formula & system & functional & remark & ΔE_B(O 1s) with respect to the pristine-film O average [eV] \\
\hline
InGaZnO4 (amorphous, low density, 4.75 g/cm³) & O atom (neighbours Zn at 1.84 Å (which has 4 O), Ga at 1.92 Å (4 O), In at 2.08 Å (5 O); 3.6 Å from the defect) at interstitial H (charge -1; as H on metal; nearest metals Ga at 1.7 Å, In at 2.0 Å, In at 2.4 Å, In at 3.2 Å and Ga at 3.4 Å) & r²SCAN ΔSCF & not checked against measurements; a learned potential made the glass; usually not the lowest form at this charge; without the cell's charged background, about 0.2 eV higher per unit of positive charge & -0.45 \\